Computed values

nitratine (NaNO3) (R-3c), +2.4% biaxial strain in the (0001) plane by PBE+D3 -> computed minimum vertical band gap 3.270 eV